{"compound": "clean Ru(0001)", "system": "reaction Hf(NMe2)4 → C8H23HfN4* + H* (by C-H scission; Hf(NMe2)4 = tetrakis(dimethylamido)hafnium) at a full inhibitor layer of methanesulfonic acid (bound by MeSO3H → CH3SO3* + ½ H2; 5.7 per nm²), less one molecule per cell,, 1.57 nm² supercell", "method": "r2SCAN+rVV10", "remark": "the inhibitors move aside, over an unknown barrier", "r‡(C–H) for the reacting atoms [Å]": 1.78, "r‡(H–Ru) for the reacting atoms [Å]": 1.73, "r‡(C–Ru) for the reacting atoms [Å]": 3.44}
{"compound": "bare W(110)", "system": "reaction Hf(NMe2)4 → C8H23HfN4* + H* (by C-H scission; Hf(NMe2)4 = tetrakis(dimethylamido)hafnium) at a full inhibitor layer of butanoic acid (bound by nPrCOOH → C4H7O* + O* + ½ H2; 4.0 per nm²), 1.48 nm² cell", "method": "r2SCAN+rVV10", "remark": "an unconfirmed saddle", "r‡(C–H) for the reacting atoms [Å]": 1.73, "r‡(H–W) for the reacting atoms [Å]": 1.99, "r‡(C–W) for the reacting atoms [Å]": 3.17}